Formula & Symmetry & Method & Bulk modulus B_0 [GPa] \\
\hline
Ca2HfGeO6 & Fm-3m & GGA-PBEsol & 189 \\
chalcopyrite magnesium germanium arsenide & - & r²SCAN & 60 \\
rhombohedral YGaO3 & R32, No. 155 & MACE-MPA-0+D3(BJ) (machine-learned potential) & 166 \\
tetragonal ordered GaP0.25As0.5Sb0.25 & P-42m, No. 111 & r²SCAN & 69 \\
HfWN2 & P-6m2 & GGA-PBEsol & 320 \\
SnSi2Ge3 & P3m1 & GGA-PBEsol & 69 \\
GaVC2 & P63mc & PET-OMAD-S (machine-learned potential) & 164 \\
Rb2SnI6 & Fm-3m & PET-OMat-S (machine-learned potential) & 7 \\
NiZnAs2Te2 & Pmn21 & GGA-PBEsol & 54 \\
YInSc2N4 & Pmm2 & PET-MAD-S 1.6 (machine-learned potential) & 179 \\
SnSiO4 & C2 & GGA-PBEsol & 22 \\
trigonal FePtNi & P3m1, No. 156 & EAM (force field) & 170 \\
hexagonal Ti4HgPbC2 & P-6m2, No. 187 & PET-OMAD-S (machine-learned potential) & 128 \\
tetragonal ordered PbMo0.5W0.5O4 & I-4, No. 82 & PET-MAD-S 1.6 (machine-learned potential) & 72 \\
monoclinic ordered Cd0.5Zn0.5S0.25Se0.75 & Pm, No. 6 & GGA-PBEsol & 60 \\
Sr4AlTaO8 & C2/m & GGA-PBE & 122 \\